Simulation summary

When unstrained In2S3 (I41/amd) is measured, the band gap is 2.1 eV. HSE06 gives In2S3 (indium(III) sulfide) (Imm2, no. 44) (+1% uniaxial strain along [100]) a computed bandgap energy of 1.9 eV.